DFT results

ZnMgK2As2 in Ibam, #72, K monovacancy (V_K) by a hydrogen-like model (on r2SCAN+rVV10's band mass) (remark: a hydrogen-like estimate) -> acceptor level position above Ev 0.07 eV, depth of the deepest CTL from the closest band edge 0.07 eV